Cs₈At₃Br₄ [#12]; r2SCAN+rVV10; ΔEf -1.67 eV per atom
Sr₂Pd₂In₃ [#12]; DFT-r2SCAN; ΔEf -0.67 eV per atom
Tb3Au3Ga8 [Immm]; DFT-r2SCAN; ΔEf -0.62 eV per atom
RbYb(SO₄)₂ [#13]; DFT-r2SCAN; ΔEf -2.17 eV per atom
DyMo₂SbO₉ [#15]; DFT-r2SCAN; ΔEf -2.40 eV per atom
Fe₃Pt [#223]; DFT-r2SCAN; ΔEf -0.21 eV per atom
Ti₃Fe₈Ga [#160]; DFT-r2SCAN; ΔEf -0.18 eV per atom
Zr₃TaFe₄ [#123]; DFT-r2SCAN; ΔEf -0.03 eV per atom
Ca₂Pd₄GaGe₃ [#115]; DFT-r2SCAN; ΔEf -0.73 eV per atom
LaRhSn₃ [#107]; DFT-r2SCAN; ΔEf -0.70 eV per atom
MgAl2B28 [Cm]; DFT-r2SCAN; ΔEf -0.09 eV per atom
Rb₆AuCl₄ [#63]; r2SCAN+rVV10; ΔEf -1.65 eV per atom
NbPt₉In₂ [#123]; DFT-r2SCAN; ΔEf -0.57 eV per atom
ZrGeTeSe₃ [#36]; r2SCAN+rVV10; ΔEf -0.86 eV per atom
Bi₂SbAs₃ [#59]; r2SCAN+rVV10; ΔEf 0.03 eV per atom
Nb₂Si [#62]; DFT-r2SCAN; ΔEf -0.65 eV per atom